First-principles data

VSSe, sheet, two layers, turned 180°, Se over V by rSCAN (remark: doubtful) => E_vac − E_F 5.6 eV
Br1 C1 Ga1, sheet, bilayer, parallel stacking, Br over Ga by PBE+D3(BJ)+SOC => E_vac − E_F 5.5 eV